## monolayer zirconium disulfide in contact with titanium carbide (100)
r2SCAN+rVV10 results
rigid work of separation: 0.613 J/m^2
height of the monolayer above the substrate surface: 2.778 Å
work function Φ of the contact: 4.663 eV
vacuum level shift on adding the 2D layer: 0.596 eV

## 1L-In2Se3-oct/1L-hafnium trisulfide
r2SCAN+rVV10 with HSE06 band edges results
remark: this method failed a lab check: barrier for holes
valence band offset Ev(HfS3) − Ev(In2Se3-oct): 0.304 eV